DFT results

crystal  space group  case  functional  surface energy [J/m2]
BaCoSi2  Pmmn  (100) surface, 9.7 Å film  r2SCAN  1.09